{"formula": "CoMoTi(010)", "sg": "#46", "case": "11.7 Å film", "xc": "r²SCAN", "work function φ [eV]": 3.61}